Calculations on W10GeSi5 (Fmm2) (+1.2% uniaxial strain along [010]) with PBEsol yield a lattice constant a of 4.922 Å, a lattice constant b of 13.76 Å, a lattice constant c of 13.61 Å, a density of 14.78 g/cm³, a mean distance to the nearest neighbour of 2.514 Å and a shortest distance from Si to its first shell of neighbours of 2.461 Å.
Calculations on Mo2TiVO8 (No. 47) with PET-OMat-S (machine-learned potential) (remark: doubtful: it relaxed to a cell whose proportions differ from the given one's by over 8%) yield a volume of 11.2 Å³ per atom.
With PBE, we obtain for a sheet of InSe (+0.5% biaxial strain in its plane) an ionization energy of 5.92 eV.
With PBE, we obtain for Ru2Pt (No. 15) a mean distance from the Pt site to its 12 nearest neighbours of 2.729 Å.